Simulation summary

SOGGA gives Zn3CdSeS2Te (space group Cm) (remark: doubtful: it includes the strain energy of another functional's geometry) a ΔE_mix vs. Cm Zn4SeS2Te and Cm Cd4SeS2Te of -13.97 meV/atom.